crystal; space group; case; theory; remark; energy of formation [eV]
Ge3C; No. 115; V_Ge^0 defect (next to 4 Ge), Ge-rich limit, 32-atom supercell; MACE-MPA-0 (machine-learned potential); doubtful: it relaxed to a cell whose proportions differ from the given one's by over 8%; -0.79
MoSSe; P-6m2; neutral Se-on-S antisite, 24-atom cell, from the pure elements; PBE+D3(BJ); -; 0.46
Rh2As; Fm-3m; neutral Rh interstitial, 24-atom cell, As-rich; optB88-vdW; doubtful: it includes the strain energy of another functional's geometry; 3.29
B19 PtTi; No. 51; Pt_Ti^0 defect, Ti-rich limit, 32-atom supercell; PBE; -; 2.09